When an O atom (bonded to 1 In and 2 Ga; to 1 In, 2 Ga and 1 Zn without the defect; 2.75 Å from the defect) at an O vacancy holding one H (charge +1; as H on metal; the missing O was bonded to 1 In, 1 Ga and 1 Zn; nearest metals Zn at 1.9 Å, Ga at 2.0 Å, In at 2.2 Å, Ga at 2.6 Å and Ga at 2.9 Å) in am-InGaZnO₄ is calculated with LAK on r2SCAN geometries (remark: such values missed their lab check; a learned potential made the glass), the C_Q(¹⁷O) is 4.57 MHz.